Calculated properties

transition-state theory on r2SCAN+rVV10 predicts that the reaction [C2H5O]* + Hf(NEtMe)4 → NEtMe* + [C2H5O]Hf(NEtMe)3 (Hf(NEtMe)4 = tetrakis(ethylmethylamido)hafnium) at a full inhibitor layer of ethanol (bound by EtOH + OH* → C2H5O* + H2O; 5.9 per nm²) on amorphous HfO2 film surface with an areal OH density of 6.7/nm² (in-plane cell area 1.19 nm², pressure of the gas 10 Pa) (remark: not checked against measurements; crowded by its periodic images; from a constrained structure, not a true saddle; one patch of a glass that a learned potential made; with estimated vibrations) has an Arrhenius activation energy of the reaction from the adsorbed state at 250 °C of 2.87 eV, a log10 of the forward prefactor in s⁻¹ at 250 °C, with the adsorbed state as the initial state of 9.4 and a decadic logarithm of the rate coefficient in s⁻¹ for reaction out of the adsorbed state at 250 °C of -18.2. optB88-vdW//r2SCAN+rVV10 predicts that the reaction RuO4 → RuO3* + O* at a full inhibitor layer of benzenethiol (bound by PhSH → C6H5S* + ½ H2; 1.9 per nm²), less one molecule per cell, on bare Ru(0001) (1.57 nm² cell) (remark: not checked against measurements; from a constrained structure, not a true saddle; its electronic state is in doubt) has a ΔETS (vs. separated reactants) of -4.64 eV and a ΔETS = ETS(with inhibitor) − ETS(without inhibitor), best site on each surface of -0.08 eV. transition-state theory on optB88-vdW//r2SCAN+rVV10 gives bis(ethylcyclopentadienyl)ruthenium adsorbed on a full inhibitor layer of (dimethylamino)dimethyl(octyl)silane (bound by SiMe2(nOct)(NMe2) → SiC12H28N* + ½ H2; 1.1 per nm²) on bare TiN(100) (1.78 nm² cell) (remark: not checked against measurements; its electronic state is in doubt; with estimated vibrations) an Arrhenius Ea for molecular desorption at 250 °C of 0.70 eV, a log10 k_des (k_des in s⁻¹) for desorption of the intact molecule at 150 °C of 9.8, a log10 k_des (k_des in s⁻¹) for desorption of the intact molecule at 250 °C of 11.5 and a log10 k_des (k_des in s⁻¹) for desorption of the intact molecule at 350 °C of 12.5. ωB97M-V//r2SCAN+rVV10 predicts that the reaction Cl* + Hf(NEtMe)4 → NEtMe* + HfCl(NEtMe)3 (Hf(NEtMe)4 = tetrakis(ethylmethylamido)hafnium) on α-cristobalite SiO2(101) with 4.9 Cl per nm² (1.63 nm² cell) (remark: r2SCAN+rVV10 missed its lab check on barriers; a lower path may exist) has an activation barrier from the adsorbed state of 0.84 eV and a ΔETS (vs. separated reactants) of 0.04 eV. transition-state theory on rev-vdW-DF2//r2SCAN+rVV10 predicts that the reaction [C6H5N]H* + Hf(OiPr)4 → [C6H5N]Hf(OiPr)3* + iPrOH (Hf(OiPr)4 = tetraisopropoxohafnium) at a full inhibitor layer of aniline (bound by aniline → C6H6N* + ½ H2; 2.7 per nm²) on bare W(110) (1.48 nm² cell, gas at 10 Pa) (remark: not checked against measurements; an unconfirmed saddle; with estimated vibrations) has an Arrhenius activation energy of the reaction from the adsorbed state at 250 °C of 0.91 eV, a decadic logarithm of the rate coefficient in s⁻¹ for reaction out of the adsorbed state at 250 °C of 1.6, a log10 of the rate constant of the reverse reaction in s⁻¹ at 250 °C of 6.9 and a log10 of the reaction probability per surface collision at 250 °C of -8.1. rev-vdW-DF2//r2SCAN+rVV10 predicts that bis(1-dimethylamino-2-propoxo)copper adsorbed on clean Cu(111) (in-plane cell area 1.48 nm²) (remark: this method missed its lab check on desorption; a lower, reacted state exists) has a molecular ΔE_ads (negative for binding) of -2.21 eV.